{"formula": "HfZr7C4N", "sg": "R3m", "xc": "DFT-PBEsol", "energy of mixing from Hf8C4N and Zr8C4N in the R-3m structure [meV/atom]": -0.612}